diffusion of the Ti vacancy along the Σ5 (001) twist grain boundary in rock-salt TiN
functional: RPBE
remark: not checked against measurements
segregation energy relative to the same defect in bulk TiN (negative = favourable): -0.87 eV

Ag at the Σ5 (310)[001] symmetric tilt grain boundary in bcc W, substituting for W, 1.26 solute atoms per nm²
functional: DFT-r2SCAN
d_min(Ag-W): 2.59 Å
Bader partial charge on the Ag solute: -0.56 e
extra boundary-normal displacement of the grains compared with the clean boundary (positive = expansion): 0.02 Å